non-crystalline Mo45Si30O25, melt-quenched by DFT-PBEsol (remark: its elements have begun to separate, so it may depend on the cell's size; a learned potential made the glass) -> typical O–O NN distance 2.53 Å, typical d(O–nearest Si) 1.65 Å, typical d(O–nearest Mo) 2.17 Å, typical Si–Si NN distance 2.61 Å, typical d(Si–nearest Mo) 2.48 Å, typical Mo–Mo NN distance 2.61 Å